crystal  symmetry  method  result
La₂MgAl₂  P4/mbm, tetragonal  DFT-r2SCAN  unscreened plasma energy of free electrons 2.68 eV; least unscreened plasma energy over polarisations 2.16 eV; lowest plasmon 11.79 eV; plasmonic quality −ε1/ε2 at 633 nm 0.14; sunlight absorbed by an opaque piece 41 %; daylight through a 10 nm film 24 %
Pd₈SnBi₂  C2/m, monoclinic  DFT-r2SCAN  elastic constant (C11) 142 GPa; elastic constant (C12) 112 GPa; elastic constant (C13) 105 GPa; elastic constant (C22) 158 GPa; elastic constant (C23) 128 GPa; elastic constant (C33) 207 GPa
Na₂CuPt₂O₆  C2/m, monoclinic  r2SCAN+U  formation energy -1.14 eV/atom
TaMo₄  I4/mmm, tetragonal  DFT-r2SCAN  electrons per atom (filled shells, Ta 5d) 3.8; band centre from the Fermi level (filled shells, Ta 5d) -2.56 eV; electrons per atom (filled shells, Mo 4d) 5.2; band centre from the Fermi level (filled shells, Mo 4d) -2.73 eV
K3AsS4  Pnma  r2SCAN+rVV10  nearest neighbours (As–S) 2.17 Å; nearest neighbours (K–S) 3.09 Å
Mn2FeIrP2  Pmc21  DFT-r2SCAN  mean Bader charge (Mn) 0.93 e; mean Bader charge (Fe) 0.23 e; mean Bader charge (Ir) -0.76 e; mean Bader charge (P) -0.66 e
nickel trifluoride (NiF₃)  P2/m, monoclinic  r2SCAN+U+rVV10 shifted to the HSE06 gap  refractive index at 589 nm (perpendicular to the ab plane) 1.39; refractive index at 589 nm (along b) 1.44; refractive index at 589 nm (along a) 1.53
SrAcCu₂F₈  I4̄, tetragonal  DFT-HSE06  sizes of the largest moments within atomic spheres (Cu) 0.45 μB
Sr₇Al₃N₂  Cmmm, orthorhombic  DFT-r2SCAN  formation energy -0.41 eV/atom
Cs₂SeS₂  Cmc2₁, orthorhombic  r2SCAN+rVV10  nearest neighbours (Se–S) 2.23 Å; nearest neighbours (Cs–S) 3.46 Å; nearest neighbours (Cs–Se) 3.49 Å
ordered V₂Ga₂.₅Al₀.₅  P4/m, tetragonal  DFT-r2SCAN  quadrupole coupling size (Al) 7.11 MHz; highest NQR line (Al) 2.13 MHz
Mg₂Cu₂In  P4/mbm, tetragonal  DFT-r2SCAN  field gradient Vzz (Mg) 1.02 ×10²¹ V/m²; field gradient's asymmetry (Mg) 0.60; quadrupole coupling size (Mg) 4.90 MHz; highest NQR line (Mg) 1.38 MHz; field gradient Vzz (Cu) -2.68 ×10²¹ V/m²; field gradient's asymmetry (Cu) 0.96